Computed values

formula & system & method & remark & result \\
\hline
InGaZnO$_4$ in a low-density amorphous state at 5.53 g/cm³ & Ga atom (bonded to 4 O; 3.58 Å from the defect) at an O vacancy holding one H (charge +1; as H on metal; the missing O was bonded to 1 Ga and 3 Zn; nearest metals Ga at 1.9 Å, Zn at 2.1 Å, Zn at 2.7 Å, Zn at 3.3 Å and Zn at 3.4 Å) & DFT-r2SCAN & not checked against measurements; a learned potential made the glass; without the cell's charged background, about 0.2 eV higher per unit of positive charge; with the core hole its sign may differ & initial-state Ga 1s core-level binding energy shift relative to the Ga average in the defect-free film 0.08 eV; initial-state Ga 1s core-level binding energy shift relative to the same atom in the defect-free structure 0.09 eV \\
In-Ga-Zn oxide (amorphous, 3:1:2 metal atomic ratio) & H atom (neighbours Zn at 1.92 Å (which has 5 O), In at 1.97 Å (4 O); nearest O at 2.37 and 2.57 Å) with the most spin in its sphere at interstitial H (charge 0; as H on metal; nearest metals Zn at 1.9 Å, In at 2.0 Å, Ga at 2.6 Å, In at 2.9 Å and Zn at 3.0 Å) & DFT-r2SCAN & a learned potential made the glass; the structure isn't a minimum in HSE06; this form is never the stable one in HSE06 & Fermi contact term of the ¹H hyperfine interaction 662 MHz; ¹H hyperfine interaction along the principal axis of weakest coupling 659 MHz; intermediate-magnitude principal value of the ¹H hyperfine tensor 660 MHz; largest-magnitude eigenvalue of the ¹H hyperfine matrix 665 MHz \\
HfI$_2$⁻ + I dissociation channel of electron attachment to an isolated HfI$_3$ molecule & - & PBE0-D3(BJ)//ωB97X-D3(BJ) & not checked against measurements; includes a large, rough spin-orbit shift & thermochemical threshold at 0 K 2.35 eV \\
zinc-blende AlAs & vacant As lattice site, BTE-RTA, T = 300 K, q = +3, n$_{def}$ = 1e20 cm⁻³, carrier-phonon scattering not included & HSE06 (partly with r2SCAN force constants) + T-matrix and Boltzmann transport & the same calculation in r2SCAN missed its lab check on dopants that give free carriers; the defect's scattering is probably a little low; a lower structure may have been missed; this charge state may not be the stable one & frequency below which phonons contribute 50% of κ$_L$ 1.3 THz; phonon MFP at 50% thermal conductivity accumulation 300 nm \\
pseudomorphic copper on ruthenium (0001) & - & r2SCAN+rVV10 & this method missed its lab check on wetting & wetting energy per atom for monolayer 1 (relative to unstrained bulk metal, negative if wetting is favorable) -0.20 eV; ΔE per atom for adding monolayer 2 from unstrained bulk metal 0.05 eV; ΔE per atom for adding monolayer 3 from unstrained bulk metal 0.08 eV; formation energy of the first monolayer per unit area, from the bulk metal and the bare substrate -0.51 J/m^2; cohesive energy per atom of the first monolayer on the substrate, including film–substrate bonding, vs. free atoms (positive = bound) 4.34 eV; burial energy per atom of the first monolayer, below the substrate's top layer 0.89 eV \\
In-Ga-Zn oxide (amorphous, 2:1:2 metal atomic ratio) & In atom (bonded to 5 O; to 6 O without the defect; 3.20 Å from the defect) at an O vacancy holding one H (charge -1; as H on metal; the missing O was bonded to 2 Ga and 1 Zn; nearest metals Zn at 1.7 Å, Ga at 1.8 Å, Ga at 2.6 Å, Zn at 2.9 Å and In at 3.2 Å) & DFT-r2SCAN & not checked against measurements; a learned potential made the glass; it may ionize in a larger cell; metals trap two of the electrons, and in HSE06 such forms are almost never as stable as charge +1; includes a lasting rearrangement of the glass; without the cell's charged background, about 0.2 eV higher per unit of positive charge; with the core hole its sign may differ & initial-state In 1s core-level binding energy shift relative to the In average in the defect-free film -0.04 eV; initial-state In 1s core-level binding energy shift relative to the same atom in the defect-free structure -0.10 eV \\
Ru(0001) (clean surface) & tricarbonyl(trimethylenemethane)ruthenium adsorbed on a full inhibitor layer of hexanethiol (bound by HexSH → C6H13S* + ½ H2; 5.7 per nm²), less one molecule per cell,, in-plane cell area 1.57 nm² & r2SCAN+rVV10 & - & min. d(H···H) between adsorbate and inhibitor 2.26 Å; z-position of the precursor Ru relative to the top heavy atom of the undisturbed layer 1.6 Å; Bader net charge of the adsorbate -0.01 e \\
interstitial C at the Σ9 (221)[1-10] symmetric tilt grain boundary in fluorite CoSi2 & solute coverage 0.79 atoms/nm² & RPBE & not checked against measurements & segregation energy at the most favourable site relative to the corresponding bulk CoSi$_2$ site, negative if bound -0.83 eV \\
the aqueous equilibrium [MoCl3(OH)(H2O)2] + Cl⁻ + H⁺ ⇌ [MoCl4(H2O)2] + H2O & - & ωB97M-V/SMD//B3LYP-D4 with 12 explicit outer waters & not checked against measurements, and ωB97M-V/SMD's mean absolute error on binding constants is 1.8 log units & log K$_{eq}$ at 25 °C -5.4; Δ$_r$G° at 25 °C 30.6 kJ mol⁻¹ \\
wurtzite GaN with Be on 16.7% of the cation sites and Ti on 16.7% of the cation sites & stress-free, one quasi-random Ga32Be8Ti8N48 cell, single domain & DFT-HSE06 & not checked against measurements & elastic stiffness constant C$_{11}$ 329 GPa; elastic stiffness constant C$_{12}$ 130 GPa; elastic stiffness constant C$_{13}$ 110 GPa; elastic stiffness constant C$_{33}$ 316 GPa; elastic stiffness constant C$_{44}$ 93 GPa \\
single Sc atom on a pristine graphene monolayer without a substrate & - & r2SCAN+rVV10 & not checked against measurements; assumes that the spin changes freely & E$_b$ for penetration through the sheet, from the landing site 7.37 eV \\
Si$_{0.5}$Ge$_{0.5}$(100) surface with OH on the Si atom and H on the Ge atom of every dimer, on alternating sides of the dimer row & etch step (*Ge)(*GeH)(*Si)Si(OH) + HF(g) + H2O(g) → (*GeH)(*Si)SiF(OH) + *GeH + H2O(g) (HF breaking the Si-Ge back bond, with H2O as the proton's relay), silicon atom with starting bonds of 1.66 Å to oxygen, 2.36 Å to silicon and 2.39 and 2.47 Å to germanium, losing the 2.39 Å bond, 1.22 nm² simulation cell & RPBE//r2SCAN+rVV10 & r2SCAN+rVV10 missed its lab check on barriers; one random arrangement of the alloy & barrier height ΔE‡ above the adsorbed pre-reaction complex 2.18 eV; transition-state energy relative to the separated reactants 1.53 eV; transition-state energy relative to the adsorbed products 1.78 eV \\
Ni(CH2CHCH2)Cp adsorbed on Si-terminated NiSi2(111) & - & rev-vdW-DF2 & - & shortest Ni–Si bond length between adsorbate and surface 2.30 Å; shortest C–Si bond length between adsorbate and surface 1.91 Å; maximum Ni–C bond distance in the adsorbate 2.22 Å; maximum C-C bond length within the adsorbate 1.51 Å \\
P21/c Hf$_{0.5}$Zr$_{0.5}$O$_2$ with 6.25% of the cations replaced by Ce & in-plane lattice fixed to the polar phase's (001) plane at -1% biaxial strain, most stable orientation of this phase, one Hf$_{15}$Zr$_{15}$Ce$_2$O$_{64}$ special quasirandom structure & DFT-PBEsol & not checked against measurements & one third of the trace of the static dielectric tensor at fixed strain 19.8; static permittivity normal to the film at fixed strain, with its long axis along the film's normal and its twofold axis in the film's plane 16.8; direction-averaged optical permittivity 5.30; lowest principal static κ at fixed strain 16.5; ε$_2$^S (static, ε$_1$^S ≤ ε$_2$^S ≤ ε$_3$^S, principal values) 20.8; largest eigenvalue of the static dielectric tensor at fixed strain 22.0 \\
Ir self-diffusion along the coincidence interface of Ir(111) with Ti(0001) & near-coincidence match 16:13, rotated through 13.9°, Ti layer strained in plane by 2.7% and 2.7% & RPBE & the same calculation in r2SCAN missed its lab check; an idealized interface; metastable, as the host can rebuild around the defect; the interface's composition is only metastable; a lower structure of the clean boundary exists & vacancy migration barrier along [$\bar{1}$01] (Ir vacancy) 1.93 eV; vacancy migration barrier along [1$\bar{2}$1] (Ir vacancy) 1.93 eV; self-interstitial migration barrier along [$\bar{1}$01] (Ir) 0.91 eV; self-interstitial migration barrier along [1$\bar{2}$1] (Ir) 0.91 eV \\
amorphous Ga-Zn-O with Ga:Zn = 1:5 & Zn atom (bonded to 4 O at 1.90 to 2.06 Å) (the lower in coupling of 2 such), no defects, quench #1 & DFT-r2SCAN & such values missed their lab check; a learned potential made the glass & ⁶⁷Zn NMR quadrupolar coupling parameter C_Q -24.7 MHz; EFG asymmetry parameter η 0.06 \\